Simulation summary

[DFT (PBEsol)] (110)-oriented Cs₂RbAsF₆ surface [Fm-3m, #225], t_film = 10.0 Å: IP = 5.03 eV
[DFT (r2SCAN)] (11-20)-oriented KLuO₂ surface [P6₃/mmc, #194], t_film = 8.4 Å: IP = 3.15 eV
[MVS] CrI₃ (chromium triiodide) [R-3, #148], 2D sheet, layer number N = 1: IP = 6.40 eV
[DFT-LDA] In4GaAs2Sb3 [Imm2], (100) surface, 4.4 Å film: IP = 4.98 eV
[hybrid DFT (HSE06)] (11-20)-oriented CuAlF₆ surface [R-3, #148], t_film = 7.3 Å: IP = 11.45 eV
[DFT (r2SCAN)] GaTaO4 [C2/m], (110) surface, 3.6 Å film: IP = 7.64 eV
[HISS] (001)-oriented In₂GaAlSe₆ surface [C2/c, #15], t_film = 10.5 Å: IP = 6.89 eV
[hybrid DFT (HSE06)] Li₂TlCl₃, film with its surfaces parallel to the (010) planes, approximately 8 Å thick, indexed in the unit cell of the ordered structure: IP = 6.81 eV
[DFT (PBEsol)] (010)-oriented CdZn₃S₃Se surface [Cm, #8], t_film = 7.8 Å: IP = 6.09 eV
[DFT (PBEsol)] (100)-oriented SnTe₅ surface [P2/m, #10], t_film = 5.5 Å: IP = 5.58 eV
[r2SCAN+D3(BJ)] La₂GeI₂ [R-3m, #166], 2D sheet, N = 2 layers: IP = 5.06 eV
[optPBE-vdW] monoclinic ZrO2 [P21/c], (110) surface, 3.6 Å film: IP = 6.72 eV
[MS1] (11-20)-oriented KAuCl₂ surface [P6₃/mmc, #194], t_film = 5.0 Å: IP = 6.28 eV
[DFT (r2SCAN)] Mg2Cd3Te5 [C2], (100) surface, 10.2 Å film: IP = 5.45 eV
[DFT (PBEsol)] Ba₂AuSb, film with its surfaces parallel to the (110) planes, approximately 12 Å thick, indexed in the ordered unit cell, with As on the outermost Sb sites: IP = 2.97 eV
[HSE12] (100)-oriented SrIn₂I₄ surface [C2/m, #12], t_film = 12.2 Å: IP = 6.26 eV